r2SCAN+rVV10 predicts that the etch step ClF(g) → Cl (on the site's neighbour Si and a further Si) + F (on the site's own Si), with the surface's Si-Si parted, and Si-Cl formed (the first reaction of ClF near the Si-Si dimer bond of (*Si)2(*SiCl)SiCl) on Si(100)-(2×1), with one Cl on each dimer atom (1.18 nm² cell) (remark: a state is metallic, and so sensitive to the k-mesh) has a F-Cl distance at the transition state (a bond that the reaction breaks) of 1.94 Å and a lower bound on the transition state's imaginary frequency of 264 cm-1.